When InAl2Sb3 (Pmn21) is calculated with r2SCAN, the ρ_calc is 4.722 g cm⁻³, the average nearest-neighbor distance is 2.696 Å, the lattice parameter a is 4.456 Å, the b is 13.40 Å, the c lattice constant is 6.291 Å and the average Sb-site bond length (4 nearest neighbors) is 2.731 Å.
We ran r2SCAN on TiAgCu2 (Fm-3m, cubic) and found that its ρ_calc is 8.400 g cm⁻³, its average nearest-neighbor distance is 2.628 Å, its lattice parameter a is 6.070 Å and its average Ag-site bond length (12 nearest neighbors) is 2.764 Å.
When PtBiS (P2_13, cubic) is calculated with r2SCAN, the ρ_calc is 11.29 g cm⁻³, the average nearest-neighbor distance is 2.591 Å, the lattice parameter a is 6.355 Å and the average Pt-site bond length (6 nearest neighbors) is 2.648 Å.
When Ba2Ir2AgRhB4 (C222, orthorhombic) is calculated with r2SCAN, the ρ_calc is 8.492 g cm⁻³, the average nearest-neighbor distance is 2.346 Å, the lattice parameter a is 5.502 Å, the b is 11.80 Å, the c lattice constant is 5.500 Å and the average Ag-site bond length (4 nearest neighbors) is 2.262 Å.